Calculated properties

With r2SCAN+rVV10, we obtain for GaSbTeZn (Pmn2₁) (no spin) a density of 5.64 g/cm³ and a cohesive energy of 2.86 eV/atom.
With LDA against the same mixture relaxed again, we obtain for Y3Ni8Ge8 (I4/mmm) (compare: mixture) an energy in LDA above the mixture of its competing phases of 52 meV per atom.
Calculations on Ba₄LiN₈Ta₃(0 1 0) (P2₁/c) with r²SCAN (remark: may be polar) yield a surface energy of 1.0 J/m2.
Calculations on Al₂As₃Ga (Cc) with r²SCAN yield a calculated band gap of 1.8 eV.
With r2SCAN+rVV10, we obtain for K3BiS3 (P213) a density of 3.41 g/cm³, an energy above competing phases of -62 meV/atom and a cohesive energy of 3.23 eV/atom.
With r²SCAN, we obtain for AcO₃V(1 1 1) (C2/c) a surface energy of 1.4 J/m2.
Calculations on MoPt₃ (C2/m) with PBEsol yield a density of 18.95 g/cm³, an energy above competing phases of 3 meV/atom and a states at Fermi level of 0.68 per eV per atom.
With r²SCAN, we obtain for KGdHfO4 (Pnma) a density of 7.18 g/cm³, an energy above competing phases of 21 meV/atom and a cohesive energy of 6.55 eV/atom.
Calculations on BaSr5O6 (C2/m) with r²SCAN yield a calculated band gap of 3.4 eV.
Calculations on AlGdMgO₄ (Pnma) with r²SCAN yield a bulk modulus of 184 GPa.
With r2SCAN+rVV10, we obtain for Sb₃Te₆Y(1 0 1̄) (P2₁/m) a surface energy of 0.2 J/m2.
Calculations on AsCs₄F₃(1 3 1) (Cmcm) with r2SCAN+rVV10 (remark: perhaps lowered by a distortion) yield a surface energy of 0.1 J/m2.
With r2SCAN+U, we obtain for MgNi3O4 (P63mc) a density of 5.90 g/cm³.
With r²SCAN, we obtain for Fe₂HHg₂MgRh₄ (I4/mmm) a volume of 14 Å³/atom.
With r²SCAN, we obtain for Ag13Zn2 (P-1) a shear modulus of 20 GPa and a Young's modulus of 56 GPa.
With r²SCAN, we obtain for Al₃F₁₂Pd (P1̄) a calculated band gap of 1.1 eV.
Calculations on Bi₂MgO₆Ti (R3) with HSE06 yield a calculated least direct gap of 4.07 eV and a calculated band gap with spin-orbit coupling of 3.66 eV.
With r²SCAN, we obtain for BiNb₄PbTa₁₉(0 0 1) (P4mm) a surface energy of 0.2 J/m2.
Calculations on Ba₂C₃Ge₂ (C2/m) with PBEsol yield a volume of 22 Å³/atom.
Calculations on interstitial C in Ni3Si2 (Cmcm) with r²SCAN yield a binding energy of one added C atom of -2.58 eV, a volume that one added C atom takes up of 9.1 Å³ and a change of the cell's net moment with one C atom added of 0.00 μB.
Calculations on MoSeTe (P31c) with rev-vdW-DF2 yield a density of 7.03 g/cm³ and an energy above competing phases of 40 meV/atom.
Calculations on N₂Sn₂Zr₃ (R3̄m) with r²SCAN yield a magnetic moment of 0.0 μB/atom.
Calculations on O₁₂P₂WZr₂ (Pbcn) with r²SCAN yield a volume of 16 Å³/atom.
With PBEsol, we obtain for Ge₅N₁₀O₆Re₄Zn₃ (R3m) a calculated band gap of 1.9 eV.
With r²SCAN, we obtain for Ba₄O₆Ru (I4/mmm) a density of 6.43 g/cm³, an energy above competing phases of 0 meV/atom, a cohesive energy of 5.33 eV/atom and a states at Fermi level of 0.15 per eV per atom.
With HSE06, we obtain for Ti4Sb2Se3S8 (P-1) a calculated least direct gap of 0.66 eV and a calculated band gap with spin-orbit coupling of 0.62 eV.
Calculations on AlLiN₄PY (I4̄) with r²SCAN yield a density of 4.06 g/cm³, an energy above competing phases of 35 meV/atom and a cohesive energy of 5.32 eV/atom.
Calculations on BaInO₂Sc₃ (P4/nmm) with r²SCAN yield a bulk modulus of 43 GPa.
Calculations on the (10-10) surface of Ni3Sn-type La3Al (P63/mmc) with r²SCAN yield a surface energy of 0.8 J/m2.
With r²SCAN, we obtain for BaO₆RbScW (F4̄3m) a bulk modulus of 158 GPa.
Calculations on B₂O₃ (P6₃/m) with r²SCAN yield a density of 2.00 g/cm³, an energy above competing phases of 27 meV/atom and a cohesive energy of 6.70 eV/atom. When B2O3 (amorphous) is measured, the density is 1.84 g/cm³ (293 K). When B2O3 (phase not stated) is measured, the cohesive energy is 6.18 eV per atom.
Calculations on HfO₄Zr (Pmma) with r²SCAN yield a density of 6.51 g/cm³, an energy above competing phases of 41 meV/atom and a cohesive energy of 7.63 eV/atom.